Calculations on MgZrAu (P-62m) (on the lattice of MgZrPd) with PBEsol yield a density of states within about 0.2 eV of the Fermi level of 0.773 states/eV per atom. With HSE06, we obtain for Ga$_{4}$Mn$_{2}$Sc (No. 139) a density of states within about 0.2 eV of the Fermi level of 0.439 states/eV per atom, a spin polarisation near the Fermi level of -3.67 % and a largest spin moment on one atom of 4.049 μB. Calculations on Nb2GaC MAX phase (P63/mmc) (+1% uniaxial strain along [0001], other dimensions held) with HSE06 yield a density of states within about 0.2 eV of the Fermi level of 0.334 states/eV per atom, an energy relative to the unstrained cell of 1.327 meV/atom and a uniaxial stress, positive in tension of 3.088 GPa. With LDA, we obtain for Cu$_{3}$MoTi$_{4}$ (No. 123) a density of states within about 0.2 eV of the Fermi level of 1.168 states/eV per atom, a spin polarisation near the Fermi level of 0.07 % and a largest spin moment on one atom of 0.592 μB. Calculations on copper monoxide (CuO) (No. 160) (biaxially strained by +2.4% in the (0001) plane) with MS1 yield a density of states within about 0.2 eV of the Fermi level of 1.250 states/eV per atom. Calculations on CoFe3PtNi (Pm) with PBEsol yield a density of states within about 0.2 eV of the Fermi level of 0.836 states/eV per atom, a spin polarisation near the Fermi level of -45.23 % and a largest spin moment on one atom of 2.671 μB. Calculations on Pd$_{4}$La$_{2}$P$_{3}$ (No. 119) with HISS+SOC yield a density of states within about 0.2 eV of the Fermi level of 0.184 states/eV per atom. With PBEsol, we obtain for MoTiZr$_{2}$N$_{4}$ (No. 10) (biaxially strained by +1.5% in the (100) plane) a density of states within about 0.2 eV of the Fermi level of 0.345 states/eV per atom, an energy relative to the unstrained cell of 6.363 meV/atom and a mean in-plane stress, positive in tension of 6.592 GPa. With AM05, we obtain for PtRh$_{3}$V$_{2}$ (No. 65) (shear strain of +4.5% between the [010] and [001] directions) a density of states within about 0.2 eV of the Fermi level of 1.000 states/eV per atom. With r2SCAN, we obtain for Cu$_{2}$AgI$_{4}$ (No. 111) (biaxially strained by -1% in the (110) plane) a density of states within about 0.2 eV of the Fermi level of 0.762 states/eV per atom, an energy relative to the unstrained cell of 0.606 meV/atom and a mean in-plane stress, positive in tension of -0.364 GPa. With HSE06, we obtain for PtIrSr$_{2}$Si$_{2}$ (No. 115) a density of states within about 0.2 eV of the Fermi level of 0.255 states/eV per atom. With HSE06, we obtain for Ni$_{2}$La$_{3}$N$_{3}$P$_{2}$ (No. 139) a density of states within about 0.2 eV of the Fermi level of 0.232 states/eV per atom. With r2SCAN+D3(BJ), we obtain for TiSe2 (P63mc) (-1% biaxial strain in the (0001) plane) a density of states within about 0.2 eV of the Fermi level of 0.268 states/eV per atom, an energy relative to the unstrained cell of 2.452 meV/atom and a mean in-plane stress, positive in tension of -1.479 GPa. Calculations on Zr$_{2}$Ti$_{2}$O (No. 123) with r2SCAN yield a density of states within about 0.2 eV of the Fermi level of 0.998 states/eV per atom, a shear modulus (Hill average) of 73.26 GPa, a Young's modulus (Hill average) of 187.8 GPa, an elastic constant C11 of 240.1 GPa, an elastic constant C12 of 84.11 GPa and an elastic constant C13 of 106.3 GPa. With LDA, we obtain for Ti$_{2}$FeSi$_{2}$ (No. 12) a density of states within about 0.2 eV of the Fermi level of 0.542 states/eV per atom. With optB88-vdW, we obtain for Cu3NiSe2S2 (Cmm2) a density of states within about 0.2 eV of the Fermi level of 0.787 states/eV per atom.